- monoclinic CaF7Nb [P21/m]: r2SCAN average Bader volume of Ca 11.8 Å^3, average Bader volume of Nb 8.4 Å^3, average Bader volume of F 12.6 Å^3
- monoclinic C12H19NO2 [Cc]: r2SCAN+rVV10 average Bader volume of C 7.4 Å^3, average Bader volume of H 6.0 Å^3, average Bader volume of O 16.8 Å^3, average Bader volume of N 10.7 Å^3
- Rb3BiSe3 [P213]: r2SCAN+rVV10 average Bader volume of Rb 29.1 Å^3, average Bader volume of Bi 35.2 Å^3, average Bader volume of Se 44.5 Å^3
- BaRh2B2N [I4/mmm]: r2SCAN average Bader volume of Ba 20.4 Å^3, average Bader volume of Rh 17.0 Å^3, average Bader volume of B 5.9 Å^3, average Bader volume of N 13.5 Å^3
- cubic F6Hg2Mg2O [Fd-3m]: r2SCAN average Bader volume of Mg 4.3 Å^3, average Bader volume of Hg 18.1 Å^3, average Bader volume of O 12.9 Å^3, average Bader volume of F 13.2 Å^3
- tetragonal As3GaPd4Sr2 [P-4m2]: r2SCAN average Bader volume of Sr 18.1 Å^3, average Bader volume of Pd 20.4 Å^3, average Bader volume of Ga 16.6 Å^3, average Bader volume of As 21.1 Å^3
- monoclinic CaGe2Pt3 [C2/m]: r2SCAN average Bader volume of Ca 13.0 Å^3, average Bader volume of Pt 21.3 Å^3, average Bader volume of Ge 14.9 Å^3
- orthorhombic Er2Ni2Pb [Cmmm]: r2SCAN average Bader volume of Er 16.4 Å^3, average Bader volume of Ni 17.6 Å^3, average Bader volume of Pb 32.3 Å^3
- orthorhombic Gd2Ir2Mg3RhY [Amm2]: r2SCAN average Bader volume of Gd 18.4 Å^3, average Bader volume of Y 16.0 Å^3, average Bader volume of Mg 6.9 Å^3, average Bader volume of Rh 39.9 Å^3, average Bader volume of Ir 36.2 Å^3
- tetragonal MnSi2VY [I-4m2]: r2SCAN average Bader volume of Y 15.1 Å^3, average Bader volume of V 12.3 Å^3, average Bader volume of Mn 14.4 Å^3, average Bader volume of Si 21.2 Å^3
- Sc4RuRh [P4/mmm]: r2SCAN average Bader volume of Sc 14.3 Å^3, average Bader volume of Ru 31.1 Å^3, average Bader volume of Rh 31.0 Å^3
- Rb4Y3PuSe8 [R-3m]: r2SCAN+rVV10 average Bader volume of Rb 28.2 Å^3, average Bader volume of Y 15.5 Å^3, average Bader volume of Pu 21.7 Å^3, average Bader volume of Se 38.5 Å^3
- InGa2CrSe6 [C2/c]: r2SCAN average Bader volume of In 16.7 Å^3, average Bader volume of Ga 14.7 Å^3, average Bader volume of Cr 11.3 Å^3, average Bader volume of Se 30.1 Å^3
- monoclinic Pt2RhSr8 [C2/m]: r2SCAN average Bader volume of Sr 31.5 Å^3, average Bader volume of Rh 64.0 Å^3, average Bader volume of Pt 56.6 Å^3
- orthorhombic Mo5Nb6Ru [Immm]: r2SCAN average Bader volume of Nb 14.7 Å^3, average Bader volume of Mo 18.1 Å^3, average Bader volume of Ru 19.7 Å^3
- monoclinic Ge4La2Sr3 [P21/c]: r2SCAN average Bader volume of Sr 21.8 Å^3, average Bader volume of La 25.8 Å^3, average Bader volume of Ge 38.3 Å^3